Calculated properties

Q: What does a fit to the RPA's screening (on r2SCAN's bands) give for Tl2ZnGeTe4 [I-42m]?
A: The screening parameter is 1.16 Å⁻¹.

Task: estimate the a fit to the RPA's screening (on r2SCAN's bands) result for Mg28HgCd2ZnO32 [I4/mmm].
Answer: screening parameter 1.42 Å⁻¹

Task: estimate the a fit to the RPA's screening (on r2SCAN's bands) result for orthorhombic MgZnO2 [Pna2_1].
Answer: screening parameter 1.36 Å⁻¹

Task: estimate the a fit to the RPA's screening (on r2SCAN's bands) result for tetragonal KAlTe2 [I4/mcm].
Answer: screening parameter 1.15 Å⁻¹

Task: estimate the a fit to the RPA's screening (on r2SCAN's bands) result for monoclinic Sr3MgSi2O8 [C2/c].
Answer: screening parameter 1.43 Å⁻¹

Q: What does a fit to the RPA's screening (on r2SCAN's bands) give for Cu2ZnIn2S5 [Cm]?
A: The screening parameter is 1.24 Å⁻¹.

Task: estimate the a fit to the RPA's screening (on r2SCAN's bands) result for monoclinic GaAl2Te3 [C2/m].
Answer: screening parameter 1.13 Å⁻¹

Q: What does a fit to the RPA's screening (on r2SCAN's bands) give for monoclinic Ba2NbN3 [C2/c]?
A: The screening parameter is 1.30 Å⁻¹.